Simulation summary

Crystal	Space group	Case	Theory	Remark	Calculated band gap [eV]	experiment
rhombohedral Sc₂SbPO₆	R3m, #160	-	HSE06	-	4.46	-
orthorhombic tantala	Pbam, #55	+2% axial strain in the [100] direction	mBJ	-	4.27	unstrained Ta2O5 (phase not stated): band gap 3.9 eV
orthorhombic MgZnSn₂As₄	Ama2, #40	-	PBEsol	-	0.00	-
trigonal SnSTe	P3m1, #156	-	HSE03+SOC	-	0.00	-
rhombohedral nickel diselenide	R-3m, #166	lattice fixed to that of NiS₂	r2SCAN-L	-	0.00	-
triclinic C₅H₆N₂O₅	P-1, #2	-	GW (G0W0 from r2SCAN)	-	5.22	-
monoclinic Sr₃Ca₃Sn₁₀	C2, #5	-	HSE12s	-	0.00	-
L12 VPt₃	-	(001) biaxial strain, ε = +2%	LDA (VWN)	-	0.00	-
monoclinic Co₂Cu₃Au₃	P2/m, #10	-	PBEsol	-	0.00	-
C2H6Hg2O6S2	C2/c	at 1.5 GPa	HSE06+D3(BJ)	-	4.34	-
Al4PAs3	Amm2	-	r2SCAN	-	1.64	-
orthorhombic C₅H₅Br₂N	Pca2₁, #29	under an applied pressure of 6 GPa	DD-RSH-CAM	-	4.18	-
triclinic C₁₀H₁₆O₅	P1, #1	under an applied pressure of 0.5 GPa	RS-DDH	-	9.19	-
monoclinic Rh₂Co	C2/m, #12	-	PBEsol+DMFT	-	0.00	-
FeCo2Pb	Fm-3m	on the lattice of FeCo2Ga	HISS	-	0.00	-
rhombohedral Al₂SnI₆	R3, #146	lattice fixed to that of Ga₂SnI₆	rev-vdW-DF2	-	1.99	-
tetragonal NbPd	P4/mmm, #123	-	r2SCAN	-	0.00	-
trigonal Cr₂MoSe₄Te₂	P3m1, #156	under an applied pressure of 3 GPa	BEEF-vdW	not the ground state; doubtful	0.00	-
rhombohedral Zr₂AuGa₃	R-3m, #166	(11-20) biaxial strain, ε = +2.4%	rSCAN	-	0.00	-
monoclinic Ba₃Sr₃Ir₃Al₂Ga	Cm, #8	under uniaxial strain of +1.6% in the [010] direction, other dimensions fixed	PBEsol	-	0.00	-
indium antimonide-I	-	(110) biaxial strain, ε = +1.6%	SG4	-	0.00	unstrained InSb (sphalerite, F-43m): band gap 0.18 eV (at Γ)
α-tin monoxide	P4/nmm, #129	-2.4% axial strain in the [110] direction	LDA	-	0.00	unstrained SnO (P4/nmm): band gap 0.7 eV
tetragonal Al₃Mo₂Cu	P4/mmm, #123	lattice fixed to that of Ti₃Mo₂Cu	LDA	-	0.00	-
hexagonal dihafnium silicide	P-62m, #189	-	r2SCAN	-	0.00	-